crystal; symmetry; case; functional; average DOS within approximately ±0.4 eV of the Fermi level [states/eV per atom]
hexagonal CuPtBa; P-6m2; neutral interstitial B (B_i), 24-atom cell; HSE; 0.298